Calculated properties

Q: What does GFN1-xTB (tight binding) give for ordered Si1.5Ge0.5C in #156 (at 4 GPa) (remark: doubtful: the average over energy may be far from the value at the Fermi level itself, and can even change the other way)?
A: The DOS near E_F (about ±0.4 eV) is 0.289 states/eV per atom.

Task: estimate the WC result for Ni2FeSe4 in #227.
Answer: DOS near E_F (about ±0.4 eV) 0.608 states/eV per atom

Q: What does r²SCAN give for NiPd2TiSi4 in #6?
A: The DOS near E_F (about ±0.4 eV) is 0.405 states/eV per atom.

Task: estimate the PBEsol result for ordered Sn0.25Ge1.75C in #8.
Answer: DOS near E_F (about ±0.4 eV) 0.143 states/eV per atom